{"compound": "HfNbO₈Zr₂", "space_group": "Pmm2", "method": "DFT (PBE)", "remark": "doubtful: it includes the strain energy of another functional's geometry", "E_f [eV per atom]": -3.15}